| Compound | Symmetry | System | Method | Remark | ΔE_f [eV atom⁻¹] | lab value |
|---|---|---|---|---|---|---|
| NbTaLi2S6 | #146 | - | PBE | - | -1.0 | - |
| ordered InSe0.5S0.5 | #12 | - | LAK | doubtful: it includes the strain energy of another functional's geometry | -0.7 | - |
| PtPdSe4 | #14 | - | MACE-MPA-0 (machine-learned potential) | - | -0.3 | - |
| LiMoC2 | R-3m | - | LDA | doubtful: it includes the strain energy of another functional's geometry | 0.6 | - |
| In5PAs4 | R3m | - | PET-OMat-S (machine-learned potential) | - | -0.2 | - |
| Zn4Pd3Ag | #166 | - | PBE | doubtful: it includes the strain energy of another functional's geometry | -0.3 | - |
| ordered PbSe0.8Te0.2 | #12 | - | PBE | doubtful: it includes the strain energy of another functional's geometry | -0.5 | - |
| Hf3Se5S | P31m | sheet, 1 layer | MACE-MPA-0+D3(BJ) (machine-learned potential) | - | -1.3 | - |
| GeSSe | #11 | 2D slab, 1 monolayer | vdW-DF-cx | doubtful: it includes the strain energy of another functional's geometry | -0.2 | - |
| PdNi | R-3m | - | MACE-MPA-0 (machine-learned potential) | - | 0.1 | - |
| Co4Ru | #12 | - | vdW-DF-C09 | doubtful: it includes the strain energy of another functional's geometry | 0.1 | - |
| SiO2 | #33 | - | PBE | doubtful: it includes the strain energy of another functional's geometry | -2.8 | SiO2 (α-quartz, P3121): formation enthalpy -911 kJ/mol (298 K) |
| Sr2HfTiO6 | I4/m | - | SCAN | doubtful: it includes the strain energy of another functional's geometry | -3.6 | - |
| Al2GaIn2ScN6 | #8 | - | PBEsol | - | -0.8 | - |
| ordered Ge0.25Sn0.75O2 | #115 | - | PBEsol | - | -1.3 | - |
| ordered TiSi0.75Ge0.25 | #47 | - | PET-OMat-S (machine-learned potential) | - | -0.5 | - |
| rock-salt SrSe | Fm-3m | - | PET-OMat-S (machine-learned potential) | - | -2.1 | formation enthalpy -385.8 kJ/mol, or -1.999 eV/atom (298 K) |
| MgGeN2 | #160 | - | PBE | doubtful: it includes the strain energy of another functional's geometry | -0.3 | - |
| TiScLa2O6 | #87 | - | r²SCAN | - | -3.6 | - |
| InGa2AlAs4 | Cm | - | PBEsol | - | -0.3 | - |
| CoMgF4 | #65 | - | PBEsol | - | -2.6 | - |
| AlScIn2N4 | #10 | - | PW91 | doubtful: it includes the strain energy of another functional's geometry | -0.5 | - |
| In2Au3Ag3 | #25 | - | PW91 | doubtful: it includes the strain energy of another functional's geometry | 0.0 | - |
| Cs6OCl4 | R-3c | - | SevenNet-0 (machine-learned potential) | - | -1.8 | - |